DFT results

crystal; space group; system; functional; remark; E_form [eV]
AlIn5P5Sb; P3m1, #156; neutral vacant aluminum site, pure-element reservoirs, 48-atom supercell; LDA; doubtful: it includes the strain energy of another functional's geometry; 4.13
NaO2Y; C2/c, #15; neutral lithium interstitial, pure-element reservoirs, 32-atom supercell; r2SCAN; -; 2.75
Y8ZnTe4Se3; R-3m; neutral Te vacancy (site 1 of 2), 32-atom cell, from the pure elements; r2SCAN+SOC; doubtful: it includes the strain energy of another functional's geometry; 4.24
AlN6Sc4Y; C2/m, #12; neutral vacant scandium site (site 2 of 2), pure-element reservoirs, 36-atom supercell; BEEF-vdW; doubtful: it includes the strain energy of another functional's geometry; 8.51
Al3CaGe; P1, #1; neutral aluminum antisite on the germanium site, pure-element reservoirs, 25-atom supercell; MS-B86bl; doubtful: it includes the strain energy of another functional's geometry; 0.28
Li2RaS4Si; I-42m, #121; neutral sulfur antisite on the silicon site, pure-element reservoirs, 32-atom supercell; HSE06; doubtful: it includes the strain energy of another functional's geometry; 5.58
CuAlSnSe4; Imma; neutral Cu interstitial, 28-atom cell, from the pure elements; r2SCAN; -; 0.59
S2SeTeZn4; Pmm2, #25; neutral selenium antisite on the tellurium site, pure-element reservoirs, 32-atom supercell; PBEsol; -; -0.71
Mg2Y3Ag; P4/mmm; neutral Ag vacancy, 24-atom cell, from the pure elements; r2SCAN+D3(BJ); -; 1.66
Cd5SSe7Zn3; R3m, #160; neutral vacant selenium site (site 2 of 7), pure-element reservoirs, 48-atom supercell; LDA; doubtful: it includes the strain energy of another functional's geometry; 2.89
CaPb4S5; Immm, #71; neutral calcium antisite on the lead site (site 2 of 2), pure-element reservoirs, 30-atom supercell; SCAN; doubtful: it includes the strain energy of another functional's geometry; -3.54
Cs2Hg3Ge2S8; P-1; neutral Ge vacancy, 30-atom cell, from the pure elements; HSE06; doubtful: it includes the strain energy of another functional's geometry; 2.82
Al4Ga3Sr2Zn; P-4m2, #115; neutral gallium antisite on the aluminum site (site 1 of 3), pure-element reservoirs, 40-atom supercell; BEEF-vdW; doubtful: it includes the strain energy of another functional's geometry; -0.06
AlPd9Zr2; P4/mmm, #123; neutral aluminum antisite on the palladium site (site 3 of 4), pure-element reservoirs, 24-atom supercell; SevenNet-0 (machine-learned potential); -; 0.03
Cd8S6SeTe; R3m, #160; neutral vacant cadmium site (site 7 of 8), pure-element reservoirs, 48-atom supercell; r2SCAN+D3(BJ)-ATM; doubtful: it includes the strain energy of another functional's geometry; 4.23
B2SeTi5; I4/mcm, #140; neutral selenium antisite on the titanium site (3-fold site), pure-element reservoirs, 32-atom supercell; PBEsol; -; 1.40
Au2Ag; Pnma; neutral Au-on-Ag antisite, 24-atom cell, Au-rich; r2SCAN+SOC; doubtful: it includes the strain energy of another functional's geometry; -0.05
AgAlSnTe4; I-4, #82; neutral silver antisite on the aluminum site, pure-element reservoirs, 35-atom supercell; WC; doubtful: it includes the strain energy of another functional's geometry; 2.09
InGa2AlSb4; P-42m; neutral In vacancy, 32-atom cell, from the pure elements; PBEsol; -; 2.19
Cu6Pt; R-3, #148; neutral vacant platinum site, Cu-rich environment, 28 atoms per supercell; MACE-MPA-0 (machine-learned potential); -; 1.17
SeSi3Te3Y8; R-3m, #166; neutral selenium antisite on the silicon site, pure-element reservoirs, 30-atom supercell; r2SCAN+D3(BJ)-ATM; -; -2.32
Sr7In3O2; P2/m; neutral Sr vacancy (site 4 of 4), 24-atom cell, from the pure elements; r2SCAN+SOC; -; 1.31
AlCuMg3PtY3; P3, #143; neutral yttrium interstitial, pure-element reservoirs, 27-atom supercell; r2SCAN; -; 2.99
Br3Ru; P63/mcm, #193; neutral vacant bromine site, Ru-rich environment, 24 atoms per supercell; r2SCAN+rVV10; -; 1.60
Ru5Rh; R32; neutral Rh vacancy, 24-atom cell, Ru-rich; PET-OMAD-S (machine-learned potential); -; 2.89
Al2C4Nb5Ti; P-3m1, #164; neutral niobium antisite on the titanium site, pure-element reservoirs, 48-atom supercell; HSE06; doubtful: it includes the strain energy of another functional's geometry; 0.52
PtNi3Al4; I4/mmm; neutral Ni-on-Pt antisite, 32-atom cell, from the pure elements; PBEsol; -; 0.65
B3TaTi; Cmcm, #63; neutral tantalum antisite on the titanium site, pure-element reservoirs, 50-atom supercell; r2SCAN+SOC; doubtful: it includes the strain energy of another functional's geometry; 0.83
SiSnTe2Zr2; P-4m2, #115; neutral vacant zirconium site, pure-element reservoirs, 24-atom supercell; N12; -; 2.99
BiCu2InSe4; I-42m, #121; neutral copper antisite on the indium site, pure-element reservoirs, 32-atom supercell; r2SCAN+SOC; doubtful: it includes the strain energy of another functional's geometry; 1.45
C3N3Nb5W; P3m1, #156; neutral vacant nitrogen site (site 1 of 3), pure-element reservoirs, 48-atom supercell; r2SCAN; -; 3.81
Al2AsGa2Sb3; Cm, #8; neutral vacant antimony site (site 3 of 6), pure-element reservoirs, 48-atom supercell; PBEsol; doubtful: it relaxed to a cell whose proportions differ from the given one's by over 8%; 2.63